Simulation summary

Ag2Au3 [No. 83], (1 1 0) surface plane, thickness t = 4.5 Å by HSE06 -> workfunction 4.55 eV